Within r2SCAN, dilute-limit N incorporation in tetragonal TaNb$_4$C$_4$ (space group I4/m, tetragonal) is found to have a ΔH$_{sol}$(N on C site) of -1.83 eV, an enthalpy of solution of N substituting for C at the solubility limit of 0.26 eV and a relaxation volume of N on the C site of -1.4 Å³.
Dilute-limit N incorporation in orthorhombic Zr$_4$AlC$_2$ (space group Cmcm, orthorhombic) was studied in r2SCAN, where its ΔH$_{sol}$(N on C site) equals -3.98 eV, its enthalpy of solution of N substituting for C at the solubility limit equals 0.07 eV and its relaxation volume of N on the C site equals -3.1 Å³.
Within r2SCAN, dilute-limit N incorporation in cubic Ti$_7$TaC$_8$ (space group Fm$\bar{3}$m, cubic) is found to have a ΔH$_{sol}$(N on C site) of -3.13 eV, an enthalpy of solution of N substituting for C at the solubility limit of 0.04 eV and a relaxation volume of N on the C site of -1.3 Å³.
Within r2SCAN, a dilute N solute in Hf3ZrC2 (space group R-3m) is found to have a ΔH$_{sol}$(N on C site) of -3.94 eV, an enthalpy of solution of N substituting for C at the solubility limit of 0.42 eV and a relaxation volume of N on the C site of -2.0 Å³.
Dilute-limit N incorporation in cubic V$_8$C$_7$ (space group P4$_3$32, cubic) was studied in r2SCAN, where its ΔH$_{sol}$(N on C site) equals -1.18 eV, its enthalpy of solution of N substituting for C at the solubility limit equals 0.32 eV and its relaxation volume of N on the C site equals -0.7 Å³.
A dilute N solute in Nb5C2 (space group C2/c) was studied in r2SCAN, where its ΔH$_{sol}$(N on C site) equals -3.50 eV, its enthalpy of solution of N substituting for C at the solubility limit equals -0.34 eV and its relaxation volume of N on the C site equals -1.7 Å³.
Within r2SCAN, dilute-limit N incorporation in Nb$_4$AlC$_3$ MAX phase is found to have a ΔH$_{sol}$(N on C site) of -1.98 eV, an enthalpy of solution of N substituting for C at the solubility limit of 0.79 eV and a relaxation volume of N on the C site of -0.1 Å³.
Dilute-limit N incorporation in monoclinic TiNb$_2$C$_3$ (space group C2/m, monoclinic) was studied in r2SCAN, where its ΔH$_{sol}$(N on C site) equals -1.51 eV, its enthalpy of solution of N substituting for C at the solubility limit equals 0.37 eV and its relaxation volume of N on the C site equals -0.9 Å³.
Dilute-limit N incorporation in orthorhombic scandium monocarbide (space group Pnma, orthorhombic) was studied in r2SCAN, where its ΔH$_{sol}$(N on C site) equals -1.78 eV, its enthalpy of solution of N substituting for C at the solubility limit equals 1.68 eV and its relaxation volume of N on the C site equals -2.3 Å³.
Dilute-limit N incorporation in rhombohedral ZrNbC$_2$ (space group R$\bar{3}$m, rhombohedral) was studied in r2SCAN, where its ΔH$_{sol}$(N on C site) equals -1.75 eV, its enthalpy of solution of N substituting for C at the solubility limit equals 0.40 eV and its relaxation volume of N on the C site equals -1.2 Å³.
Within r2SCAN, a dilute N solute in TiV2C2 (space group Immm) is found to have a ΔH$_{sol}$(N on C site) of -2.89 eV, an enthalpy of solution of N substituting for C at the solubility limit of 0.39 eV and a relaxation volume of N on the C site of -1.3 Å³.
Within PBEsol, dilute-limit N incorporation in rhombohedral ordered Zr$_{0.5}$Ti$_{0.5}$C (space group R$\bar{3}$m, rhombohedral) is found to have a ΔH$_{sol}$(N on C site) of -3.21 eV, an enthalpy of solution of N substituting for C at the solubility limit of -0.03 eV and a relaxation volume of N on the C site of -1.4 Å³.